Within r2SCAN+rVV10, C18H26MgN8O10S2 (P-1, No. 2) is found to have a S quadrupolar coupling magnitude of 40.0 MHz and a S NQR frequency ν_NQR (highest line) of 22.3 MHz.

Zr2CoAs (P2_1/m, No. 11) was studied in r²SCAN, where its As quadrupolar coupling magnitude equals 7.17 MHz and its As NQR frequency ν_NQR (highest line) equals 3.73 MHz.

Within r²SCAN, BaSrCeBiO6 (P-1, No. 2) is found to have a Sr quadrupolar coupling magnitude of 52.0 MHz and a Sr NQR frequency ν_NQR (highest line) of 8.61 MHz.

Within r²SCAN, TiPdGe (P-62m, No. 189) is found to have a Pd quadrupolar coupling magnitude of 50.9 MHz and a Pd NQR frequency ν_NQR (highest line) of 14.5 MHz.

Within r²SCAN, HfTaSi2As2 (P4mm) is found to have a Ta quadrupolar coupling magnitude of 967 MHz, a Ta NQR frequency ν_NQR (highest line) of 207 MHz, a main component Vzz of the EFG tensor at Si of -4.85 ×10²¹ V/m² and an asymmetry parameter η of the Si EFG tensor of 0.01.

RbZnSnCl5 (C2/c, No. 15) was studied in r2SCAN+rVV10, where its Zn quadrupolar coupling magnitude equals 4.14 MHz, its Zn NQR frequency ν_NQR (highest line) equals 1.14 MHz, its main component Vzz of the EFG tensor at Sn equals -10.2 ×10²¹ V/m² and its asymmetry parameter η of the Sn EFG tensor equals 0.16.

Within r²SCAN, CrMnPt2 (Pmmm, No. 47) is found to have a Mn quadrupolar coupling magnitude of 12.9 MHz and a Mn NQR frequency ν_NQR (highest line) of 3.86 MHz.

Within r²SCAN, NiPdCu3 (P-1) is found to have a Pd quadrupolar coupling magnitude of 31.0 MHz and a Pd NQR frequency ν_NQR (highest line) of 9.21 MHz.

Within r²SCAN, NbVPd6 (P4/mmm, No. 123) is found to have a V quadrupolar coupling magnitude of 2.80 MHz and a V NQR frequency ν_NQR (highest line) of 0.600 MHz.

Within r²SCAN, PdGa6Al (C2/m, No. 12) is found to have an Al quadrupolar coupling magnitude of 5.01 MHz and an Al NQR frequency ν_NQR (highest line) of 1.45 MHz.

CaTa2N4 (Cmcm, No. 63) was studied in r²SCAN, where its Ta quadrupolar coupling magnitude equals 874 MHz and its Ta NQR frequency ν_NQR (highest line) equals 186 MHz.

Within r2SCAN+rVV10, La2NICl2 (C2/m) is found to have an I quadrupolar coupling magnitude of 82.5 MHz and an I NQR frequency ν_NQR (highest line) of 24.6 MHz.

Mg6CuIn2 (P-62m, No. 189) was studied in r²SCAN, where its In quadrupolar coupling magnitude equals 226 MHz and its In NQR frequency ν_NQR (highest line) equals 37.7 MHz.

LaSc2S3 (P-3m1, No. 164) was studied in r²SCAN, where its Sc quadrupolar coupling magnitude equals 0.277 MHz and its Sc NQR frequency ν_NQR (highest line) equals 0.059 MHz.

Within r²SCAN, LiBC4O8 (Pnma) is found to have a B quadrupolar coupling magnitude of 0.506 MHz and a B NQR frequency ν_NQR (highest line) of 0.277 MHz.

Cu2Au3Al2 (Immm, No. 71) was studied in r²SCAN, where its Al quadrupolar coupling magnitude equals 4.63 MHz and its Al NQR frequency ν_NQR (highest line) equals 1.34 MHz.